Calculated properties

Ni4Co2Zr in #139 was studied in BEEF-vdW (remark: doubtful: it includes the strain energy of another functional's geometry), where its formation enthalpy equals -0.18 eV per atom. Within DFT (LDA), ordered AlAs0.5Sb0.5 in #166 (remark: doubtful: it includes the strain energy of another functional's geometry) is found to have a formation enthalpy of -0.13 eV per atom. Sn5GeSi6C4 in #42 was studied in DFT-PBEsol, where its formation enthalpy equals 0.57 eV per atom. Within DFT-r2SCAN, ScInGaAlAs4 in Pm is found to have a formation enthalpy of -0.59 eV per atom. Within DFT-PBEsol, Co8Ru4W2NbTa in #107 is found to have a formation enthalpy of -0.13 eV per atom. Within MACE-MPA-0 (machine-learned potential), La2PtPd2 in Immm is found to have a formation enthalpy of -0.93 eV per atom. Ge2Bi2Se5 in Cm was studied in PET-MAD-S 1.6 (machine-learned potential), where its formation enthalpy equals -0.27 eV per atom. Within DFT-PBEsol, Ag3PS4 in #31 is found to have a formation enthalpy of -0.20 eV per atom. Within DFT-PBEsol, TaCs2I6 in #225 is found to have a formation enthalpy of -1.17 eV per atom. Within r2SCAN+D3(BJ), BiCdS2Cl in #12 is found to have a formation enthalpy of -0.88 eV per atom. Within DFT-r2SCAN, GaIn5N4Sb2 in #8 is found to have a formation enthalpy of 0.05 eV per atom. Within LAK, AgSbS2 in #62 (remark: doubtful: it includes the strain energy of another functional's geometry) is found to have a formation enthalpy of -0.31 eV per atom. In experiments on AgSbS2 (phase not stated), the formation enthalpy is -103 kJ/mol (298 K, EMF). Within HSE06+D3(BJ), Nb2Hf2SeS3Te4 in #1 (remark: doubtful: it includes the strain energy of another functional's geometry) is found to have a formation enthalpy of -1.03 eV per atom. Within DFT-PBEsol, GaRhIr5Mo in #47 is found to have a formation enthalpy of -0.29 eV per atom. Ti8Cd3Cu in C2/m was studied in PET-MAD-S 1.6 (machine-learned potential), where its formation enthalpy equals -0.05 eV per atom. Within MS1, Bi2AgSe3Cl in #11 (remark: doubtful: it includes the strain energy of another functional's geometry) is found to have a formation enthalpy of -0.35 eV per atom. ordered In0.6Ga0.4As in #5 was studied in MACE-MPA-0 (machine-learned potential), where its formation enthalpy equals -0.28 eV per atom. Within DFT-PBEsol, AgFrF5 in #12 is found to have a formation enthalpy of -1.53 eV per atom. Within DFT-HSE06, PbZnYb in #186 (remark: doubtful: it includes the strain energy of another functional's geometry) is found to have a formation enthalpy of -0.42 eV per atom. Zn5ScMg4 in #123 was studied in DFT-r2SCAN, where its formation enthalpy equals -0.15 eV per atom. Fe4Mn3 in #139 was studied in DFT-PBEsol, where its formation enthalpy equals 0.06 eV per atom. Within DFT-PBEsol, HfCu2Si2 in I4/mmm is found to have a formation enthalpy of -0.44 eV per atom. Within DFT-r2SCAN, GaCoFeTi in #216 is found to have a formation enthalpy of -0.37 eV per atom. Within DFT (LDA), YPSe4 in #2 (remark: doubtful: it includes the strain energy of another functional's geometry) is found to have a formation enthalpy of -0.81 eV per atom. CuPSe in #62 was studied in r2SCAN-L (remark: doubtful: it includes the strain energy of another functional's geometry), where its formation enthalpy equals -0.15 eV per atom. Within DFT (LDA), Te4O9 in #148 (remark: doubtful: it includes the strain energy of another functional's geometry) is found to have a formation enthalpy of -1.34 eV per atom. Within DFT-HSE06, Ni3CaSb2 in #12 (remark: doubtful: it includes the strain energy of another functional's geometry) is found to have a formation enthalpy of -0.42 eV per atom. Within DFT-PBEsol, Nb4Ni2S8TeSe3 in #1 (remark: doubtful: it includes the strain energy of another functional's geometry) is found to have a formation enthalpy of -0.84 eV per atom. Within OFR2, YNbSi in P4/nmm (remark: doubtful: it includes the strain energy of another functional's geometry) is found to have a formation enthalpy of -0.66 eV per atom. Within DFT-PBEsol, Cd6SO5 in #146 is found to have a formation enthalpy of -0.93 eV per atom. Within r2SCAN+D3(BJ), a two-dimensional crystal of At2Br in #5 (1 ML) is found to have a formation enthalpy of -0.33 eV per atom. Zn2Rh2Mg in #127 was studied in DFT-HSE06 (remark: doubtful: it includes the strain energy of another functional's geometry), where its formation enthalpy equals -0.52 eV per atom.